Simulation summary

L12 Au3Ag by WC (remark: doubtful) => density of states within about 0.2 eV of the Fermi energy 0.268 states/eV per atom, average electron speed at the Fermi level 10.09 10⁵ m/s
MnAg2Sn (space group Fm-3m), on the lattice of MnRh2Sn by revPBE+SOC => density of states within about 0.2 eV of the Fermi energy 0.367 states/eV per atom, average electron speed at the Fermi level 6.492 10⁵ m/s, max. atomic spin moment ms 3.683 Bohr magnetons
Ni2Ge (space group P6_3/mmc) by DFT (LDA) (remark: doubtful: the average over energy may be far from the value at the Fermi level itself, and can even change the other way) => density of states within about 0.2 eV of the Fermi energy 0.577 states/eV per atom
Cd2InAsO2 (space group I4/mmm) by DFT-PBE => density of states within about 0.2 eV of the Fermi energy 0.118 states/eV per atom
FeCo4Ni (space group P3m1), +1% biaxial strain in the (0001) plane, other dimensions held by DFT-r2SCAN => density of states within about 0.2 eV of the Fermi energy 0.651 states/eV per atom, spin polarisation near the Fermi level -61.08 %, max. atomic spin moment ms 2.737 Bohr magnetons
Sc2TaAsN4 (space group P-6m2) by PW91 => density of states within about 0.2 eV of the Fermi energy 0.076 states/eV per atom
Ga2PBi (space group R3m), -3% uniaxial strain along [0001], other dimensions held by DFT (LDA) => density of states within about 0.2 eV of the Fermi energy 0.104 states/eV per atom, E(ε) − E(0) 8.515 meV per atom, uniaxial stress (tension positive) -3.856 GPa
NbTi3C4 (space group R-3m), +1% biaxial strain in the (0001) plane by DFT-PBE => density of states within about 0.2 eV of the Fermi energy 0.243 states/eV per atom